Task: estimate the GGA-PBEsol result for the (11-20) surface of Zn4S3Te (R3m) (9.8 Å film).
Answer: E_vac − E_VBM 5.31 eV

Task: estimate the HSE12s result for tetragonal Ru2Co2CuAl5 (P4/mmm).
Answer: mean density of states in a window of roughly ±0.4 eV centred on EF 0.210 states/eV per atom

Task: estimate the r2SCAN+rVV10 result for a (010)-oriented orthorhombic Ca2CdSb2 surface (Pnma) (9.2 Å film).
Answer: computed minimum direct energy gap 0.973 eV

Q: What does GGA-PBEsol give for a (0001)-oriented rhombohedral Sc3S2 surface (R-3c) (5.8 Å film)?
A: The mean density of states in a window of roughly ±0.2 eV centred on EF is 1.324 states/eV per atom.

Q: What does GGA-PBEsol give for a (110)-oriented cubic ScTiIrNi surface (F-43m) (4.4 Å film)?
A: The mean density of states in a window of roughly ±0.2 eV centred on EF is 0.984 states/eV per atom.

Task: estimate the HSE result for a (110)-oriented monoclinic Ca2Ge3O8 surface (C2/m) (15.4 Å film).
Answer: E_vac − E_VBM 7.87 eV

Task: estimate the r²SCAN result for substitutional zinc on the cobalt site (Zn_Co) in orthorhombic TaRuCoPt (Pmmm) (1 in 8).
Answer: mean density of states in a window of roughly ±0.4 eV centred on EF 0.613 states/eV per atom

Q: What does HSE12s give for hexagonal TaNb2MoS8 (P-6m2)?
A: The largest on-site spin moment is 0.600 μB.

Q: What does HSE give for a (101)-oriented tetragonal Ti2Co2Pd surface (P4/mbm) (5.3 Å film) (remark: doubtful: it includes the strain energy of another functional's geometry)?
A: The E_surf is 2.30 J m⁻².

Q: What does r²SCAN give for hexagonal Ba3RuN3 (P6_3/m)?
A: The volume per atom is 23.1 Å3/atom.

Task: estimate the HSE result for a (010)-oriented monoclinic HgZn2SSe2 surface (Cm) (8.0 Å film).
Answer: E_vac − E_VBM 6.27 eV

Q: What does r²SCAN give for a neutral calcium vacancy defect (Vac_Ca) in orthorhombic Ca2TiO4 (Fddd) (28-atom cell)?
A: The M_tot per cell is 2 μB and the largest on-site spin moment is 0.364 μB.

Task: estimate the PBEsol+DMFT result for a neutral germanium-on-gallium antisite (Ge_Ga) in tetragonal Fe5GaGe2 (I4/mmm) (32-atom cell).
Answer: maximum dynamically screened moment of a d shell in the paramagnetic state 2.300 μB and largest instantaneous d-shell magnetic moment 2.573 μB

Task: estimate the HSE result for substitutional beryllium on the cadmium site (Be_Cd) in hawleyite (CdS) (1 in 16) (remark: doubtful: it includes the strain energy of another functional's geometry).
Answer: substitution energy -0.33 eV

Task: estimate the HSE result for a neutral Ta vacancy in Ta2Nb3Ru5 (P2/m) (30-atom cell).
Answer: mean density of states in a window of roughly ±0.4 eV centred on EF 0.482 states/eV per atom

Task: estimate the HSE result for LaY4As5 (C2/m).
Answer: computed electronic band gap 0.00 eV